Relaxed structures from a DFT study of the reaction NH* → H* + N* on Al/Co-terminated CoAl(110) precovered with 6.6 Al(CH3) per nm²

They can include metastable forms and reference structures, such as a clean host or a free molecule. Learned potentials proposed many of the starting structures, and made any amorphous part.

A slab (Al38C6Co32H18), relaxed in rev-vdW-DF2 with the first 32 atoms held:
94
Lattice="9.8332 0 0 -3.2777 9.2708 0 0 0 25" pbc="T T F"
Al 0 0 6
Co 2.458 0 6
Al 4.917 0 6
Co 7.375 0 6
Co -0.819 2.318 6
Al 1.639 2.318 6
Co 4.097 2.318 6
Al 6.555 2.318 6
Al -1.639 4.635 6
Co 0.819 4.635 6
Al 3.278 4.635 6
Co 5.736 4.635 6
Co -2.458 6.953 6
Al 0 6.953 6
Co 2.458 6.953 6
Al 4.917 6.953 6
Co 0.819 1.159 8.007
Al 3.278 1.159 8.007
Co 5.736 1.159 8.007
Al 8.194 1.159 8.007
Al 0 3.477 8.007
Co 2.458 3.477 8.007
Al 4.917 3.477 8.007
Co 7.375 3.477 8.007
Co -0.819 5.794 8.007
Al 1.639 5.794 8.007
Co 4.097 5.794 8.007
Al 6.555 5.794 8.007
Al -1.639 8.112 8.007
Co 0.819 8.112 8.007
Al 3.278 8.112 8.007
Co 5.736 8.112 8.007
Co 2.447 0.013 10.01
Al 4.918 0.01 10.001
Al 9.824 0.007 10.028
Co -0.809 2.304 10.01
Al 1.647 2.311 10.028
Co 4.075 2.325 10.015
Al 6.554 2.308 10.001
Al -1.635 4.643 10.006
Co 0.833 4.633 10.015
Al 3.289 4.628 10.027
Co 5.729 4.651 10.006
Al -0.004 6.945 10.006
Co 2.465 6.937 10.006
Al 4.905 6.96 10.026
Co 7.362 6.955 10.014
Co 4.119 9.264 10.014
Co 5.736 1.159 11.934
Al 5.005 3.433 12.021
Al -0.016 3.487 11.968
Co 7.395 3.508 11.958
Al 1.655 5.781 12.024
Al 6.538 5.808 12.023
Al -1.624 8.101 11.968
Co 0.799 8.081 11.959
Al 3.189 8.156 12.02
Al 3.327 1.103 12.124
Co 0.819 1.159 12.102
Al 8.144 1.215 12.124
Co 2.486 3.456 12.111
Co -0.82 5.794 12.111
Co 4.097 5.795 12.106
Co 5.707 8.133 12.11
Al 8.064 4.513 13.922
Al 0.128 7.075 13.923
Al 1.482 2.431 13.973
Al 3.48 4.497 13.981
Al 4.712 7.094 13.98
Al -3.121 9.157 13.973
C 0.999 2.769 15.868
C 3.963 4.143 15.87
C 7.738 4.518 15.867
C 0.448 7.068 15.869
C 4.221 7.46 15.865
C -2.642 8.817 15.868
H 4.051 3.055 16.029
H 4.132 8.548 16.015
H -0.005 2.387 16.103
H 1.01 3.847 16.088
H 4.934 4.594 16.116
H 7.076 5.361 16.132
H 1.111 6.227 16.135
H 3.249 7.01 16.109
H -2.654 7.739 16.087
H -1.637 9.197 16.105
H 7.232 3.59 16.177
H 0.95 7.997 16.182
H -1.178 4.627 16.461
H -0.471 6.956 16.458
H 9.761 0.027 16.56
H 1.707 2.288 16.56
H 3.227 4.528 16.591
H 4.954 7.081 16.593
